First-principles data

TaP (space group I41md, #109)
functional: GGA-PBE
lowest optical phonon frequency at Γ (imaginary shown as negative): 140.0 1/cm